GaB₃N₃As [Cm, monoclinic], at 4 GPa by rev-vdW-DF2 -> longest distance from N to its first shell of neighbours 1.575 Å, change in volume -7.902 %
Ba₂ZrSnO₆ [P4/mmm, tetragonal] by r2SCAN meta-GGA -> mean electron effective mass 0.33 m_e
PbCl2-type ytterbium(II) hydride by DFT (PBEsol) -> static dielectric constant 9.2
SnO₂ (stannic oxide), 2D slab by DFT (PBEsol) -> electron affinity 5.57 eV